First-principles data

non-crystalline InGaZnO4 formed by cooling at 270 kelvin per picosecond, O atom (neighbours Ga at 1.86 Å (which has 4 O), In at 2.13 Å (4 O), In at 2.14 Å (5 O); 2.62 Å from the defect) at an O vacancy (charge +1; the missing O was bonded to 2 In, 1 Ga and 1 Zn; nearest metals Ga at 1.9 Å, Zn at 2.0 Å, In at 2.2 Å, In at 2.3 Å and In at 3.7 Å)
functional: r2SCAN meta-GGA
remark: a learned potential made the glass; it may ionize in a larger cell; this form is never the stable one in HSE06
net s spin on the atom (in its PAW sphere): 0.013 electrons
net p spin on the atom (in its PAW sphere): 0.022 electrons